crystal; space group; method; incompressibility [GPa]
scheelite-type RbOsO4; -; r2SCAN; 22
Fe7Co3Al10; P2/m, monoclinic; r2SCAN; 147